[DD-PBE0 on HSE06 geometries] OZn, F_O-N_O pair, charge +1, spin 1/2, about Cs symmetry, nucleus: Zn with 1 N at 1.94 Å and 3 O at 1.98 to 1.99 Å, 1.94 Å from the atom with the most spin: quadrupole coupling eQVzz/h of ⁶⁷Zn = -13.9 MHz, net spin on the atom (in its Voronoi cell) = 0.012 electrons
[PBEsol on HSE06 geometries] GaInO4Zn (space group P2/m, #10), point defect F_i, Ga and Zn ordered in rows, charge 0, spin 1/2, about Cs symmetry, nucleus: Zn with 4 O at 1.96 to 1.99 Å, 3.53 Å from the atom with the most spin, mean of 2 alike (remark: the sign means little, as η is near 1): quadrupole coupling eQVzz/h of ⁶⁷Zn = 7.31 MHz